First-principles data

Y2Fe2BC (space group Imma) | LDA (remark: doubtful: it includes the strain energy of another functional's geometry) | energy of mixing from YFeB and YFeC in the P4/nmm structure: -27.03 meV/atom